Computed values

Q: What does ωB97M-V//r2SCAN+rVV10 with a CCSD(T) cluster correction give for the etch step (*O)3Si(OH) + HF(g) + MeOH(g) → (*O)3SiF + CH3OH(g) + H2O(g) (HF replacing OH, with MeOH as the proton's relay) on a-SiO₂ with 4.1 OH/nm² (at one SiO₄ unit with initial-state Si–O distances of 1.59, 1.61, 1.64 and 1.65 Å, lateral cell area 1.45 nm²) (remark: not checked against measurements; a better way to the gas may need less; one patch of a glass that a learned potential made; one site of one small amorphous model; the surface is metastable, as it has a lower form)?
A: The E_des,total (both gaseous products) is 0.79 eV.

Task: estimate the r2SCAN+rVV10 result for the reaction O-H* + MoCl5 → O-MoCl4* + HCl at a full inhibitor layer of butyl(dimethylamino)dimethylsilane (bound by SiMe2(nBu)(NMe2) + H* → SiC6H15* + C2H7N; 2.7 per nm²), less one molecule per cell, on a-Al₂O₃ (7.2 OH/nm²) (lateral cell area: 1.11 nm²) (remark: not checked against measurements; one patch of a glass that a learned potential made; the reference layer relaxed to a lower form; the separated products may be too high; the slab has a lower form).
Answer: reaction energy from the separated reactants to the separated products -0.62 eV

Q: What does RPBE + a Boltzmann size-effect model give for tetragonal Al₃Zr (averaged over orientations, grain-boundary-free, specularity parameter 0, D023 type) (remark: not checked against measurements; its bulk resistivity comes from a calculation that missed its lab check)?
A: The line resistivity at 295 K (5 nm CD, aspect ratio 1) is 55.8 μΩ-cm, the line resistivity at 295 K (10 nm CD, aspect ratio 1) is 33.8 μΩ-cm, the line resistivity at 295 K (20 nm CD, aspect ratio 1) is 22.6 μΩ-cm and the line resistivity at 295 K (50 nm CD, aspect ratio 1) is 16.0 μΩ-cm.

Q: What does r2SCAN give for an N atom (bonded to 5 Ti at 2.10 to 2.20 Å and 1 Hf at 2.66 Å; in the electrode's outer plane) in a stack of amorphous HfO₂ film with TiN(001) top and bottom electrodes and 5.2 × 10¹⁴ cm⁻² of extra oxygen (remark: one small model of the interface; the stack has a lower, rebuilt form)?
A: The ground-state net Bader charge on the nitrogen atom is -1.73 e.

Task: estimate the optB88-vdW//r2SCAN+rVV10 result for the reaction Ru(dmbd)(CO)3 → Ru(dmbd)(CO)3* (between the inhibitors; Ru(dmbd)(CO)3 = tricarbonyl(2,3-dimethylbutadiene)ruthenium) at a full inhibitor layer of butanal (bound by butanal → C4H7O* + ½ H2; 3.8 per nm²), less one molecule per cell, on bare Ru(0001) (1.57 nm² cell) (remark: not checked against measurements; the inhibitors move aside, over an unknown barrier; the top may be a constrained point on the way into the layer).
Answer: transition-state energy relative to the separated reactants 0.36 eV and ΔE‡ (from the adsorbed state) 1.06 eV

Task: estimate the RPBE ΔSCF on r2SCAN+rVV10 geometries result for a Si atom (in C3H9Si; bonded to 3 C, and to O of the surface) of reacted SiMe3Cl (split into C3H9Si (on O) and Cl (on Ir)) on (111) surface of iridium with 25% of its fcc hollows occupied by oxygen in a 2×2 superstructure (adsorption density 0.98 nm⁻²) (remark: its lab check passed, but had no case like this; other products may be lower).
Answer: binding energy Eb of the silicon 2p3/2 level with respect to the Fermi energy after calibration to one experimental line 100.21 eV

Q: What does r2SCAN+rVV10 give for one Fe atom on free-standing monolayer 1T-ZrS2 with one S vacancy in the upper face (where it lands from above) (remark: this method missed its lab check)?
A: The signed height from the midplane of the layer, positive above is 1.27 Å.

Q: What does RPBE give for a single Ru adatom on Co(0001) with Ta in a quarter of its top layer (remark: the added element's arrangement is assumed)?
A: The energy change on exchange with a surface atom is -0.184 eV.

Q: What does PBE0-D3(BJ)/SMD//B3LYP-D4 give for the reaction of the OH⁻ anion with SiF₃–OSi(OH)F₂ (model compound for SiO₂) that cleaves the Si–O linkage in water (3 additional explicit water molecules, 1 M etchant, associative mechanism) (remark: this method missed its lab check)?
A: The Gibbs energy change ΔG for forming the prereaction complex from the separated reactants at 25 °C is -45.6 kJ mol⁻¹, the relative Gibbs energy of intermediate 1 (adduct, 25 °C, separated reactants = 0) is -57.4 kJ mol⁻¹, the free energy at 25 °C of the second activated complex (3 hydrogen transfers) relative to the sum of the individual reactant free energies is -55.8 kJ mol⁻¹, the Gibbs energy ΔG of the 2nd intermediate (addition complex) relative to the infinitely separated reactants at 25 °C is -97.8 kJ mol⁻¹, the Gibbs free energy of TS3 (Si-O bond formation) relative to the separated reactants at 25 °C is -61.7 kJ mol⁻¹ and the Int3 adduct free energy vs. free reactants (25 °C) is -66.0 kJ mol⁻¹.

Q: What does scalar-relativistic CCSD(T) give for an isolated Cs⁰–Lu⁰ atom pair (lowest-lying state found, central collision (b = 0), energy in the centre-of-mass frame) (remark: not checked against measurements; less sure, as one determinant describes the pair poorly)?
A: The closest-approach distance at 3 eV is 2.341 Å.

Q: What does ωB97M-V/C-PCM//B3LYP-D4 give for the aqueous cleavage of the Si-O bond of Si(OH)2F-OSiH3 (a cluster model of SiO2) by acetic acid (3 further explicit waters, etchant at 1 mol/L, associative path) (remark: this method missed its lab check; in ωB97M-V/SMD it lies below a neighboring minimum, so is no barrier from that side)?
A: The ΔG‡(TS1) relative to separated reactants (Si–O formation + 2 H transfers, 25 °C) is 43.8 kJ mol⁻¹ and the free energy of the hydrogen-transfer transition state TS2 with respect to the isolated reactants at 25 °C is 70.2 kJ mol⁻¹.

Task: estimate the HSE06 result for hydrogen in an interstitial position complexed with hydrogen in an interstitial position in 4H-CSi [P6₃mc, no. 186] (4H polytype, charge -1, spin 1/2, about C1 symmetry, nucleus: H with 4 Si at 1.79 to 1.83 Å, part of the defect, 3.81 Å from the atom with the most spin) (remark: this charge is never the stable one).
Answer: smallest-magnitude principal value of the ¹H hyperfine tensor 16.7 MHz, intermediate-magnitude principal value of the ¹H hyperfine tensor 17.2 MHz and ¹H HFC Azz (principal value of largest magnitude) 20.3 MHz

Q: What does HSE06 give for hydrogen in an interstitial position complexed with hydrogen in an interstitial position in cuprite (Cu₂O) (ground-state structure at each charge state q) (remark: the supercell may bias an open shell's anisotropy; not checked against measurements)?
A: The ε(+1/0) − E_VBM at ΔV/V = -1.5% (hydrostatic) is 0.263 eV, the ε(+1/0) − E_VBM at ΔV/V = +1.5% (hydrostatic) is 0.280 eV, the (+1/0) transition level above the valence band maximum under -2% biaxial (001) in-plane strain, for the lowest-energy orientation is 0.164 eV, the (+1/0) transition level above the valence band maximum under +2% biaxial (001) in-plane strain, for the lowest-energy orientation is 0.148 eV, the CTL (+1/0) from the valence band edge at -1% strain, [110] uniaxial loading, most favourable orientation is 0.245 eV and the CTL (+1/0) from the valence band edge at +1% strain, [110] uniaxial loading, most favourable orientation is 0.241 eV.

Q: What does r2SCAN on r2SCAN+rVV10 geometries give for an In atom (bonded to 3 Cl, and to 2 O of the surface) of intact adsorbed InCl3 on bare non-crystalline InGaZnO₄ (adsorption density 0.86 nm⁻²) (remark: one small patch, and a learned potential made the glass)?
A: The net Bader charge of the indium atom in the ground state is 1.77 e, the Bader atomic charge q(In) in the core-hole final state, hole charge counted is 2.15 e and the Bader electrons gained by the adsorbate upon core-hole creation (overestimates the charge transfer) is 0.28.

Task: estimate the ωB97X-D3(BJ) result for gaseous MoOCl4⁺ (doublet, cation of: tetrachlorooxomolybdenum).
Answer: lowest Hirshfeld atomic spin density among the Cl atoms 0.00 and highest Hirshfeld spin population among the chlorine atoms 0.50

Q: What does LAK give for the Lu-Cu compound LuCu₂ [Imma, no. 74] (crystal structure from r²SCAN, cell edges a, b, c in order of increasing length)?
A: The mean Fermi velocity vF is 6.01 ×10⁵ m/s.